First-principles data

chlorine diffusion along the Σ=5 (001) twist boundary of face-centred cubic Cu was studied in DFT (r2SCAN) (remark: this method missed its lab check; may depend on the cell's width), where its Cl interstitial(cy) migration barrier along [310] equals 0.46 eV and its Cl interstitial(cy) migration barrier along [$\bar{1}$30] equals 0.46 eV.